DFT results

trigonal Ba3MnHf2O9 (P-3m1) by r2SCAN+U => electron effective mass in the ab plane 2.6 m0, electron effective mass along c 2.5 m0
monoclinic Sc2MgAu6 (C2/m) by DFT (r2SCAN) => number of 3d electrons per scandium atom in filled states 1.9, scandium 3d band centre (filled states only, Fermi level at zero) -2.58 eV, number of 5d electrons per gold atom in filled states 9.7, gold 5d band centre (filled states only, Fermi level at zero) -4.80 eV
Au4Sn2GeBi (I4/mmm) by DFT (r2SCAN) => ħω_p 8.32 eV, root-mean-square Fermi velocity 11.8 ×10⁵ m/s, figure of merit ρ0λ 8.94 ×10⁻¹⁶ Ω m², lowest plasma frequency ωp 8.21 eV, max. plasma freq. 8.55 eV, ρλ along the most favorable axis 8.61 ×10⁻¹⁶ Ω m²
tetragonal YTiAsO (P4/nmm) by DFT (r2SCAN) => theoretical bandgap 0.00 eV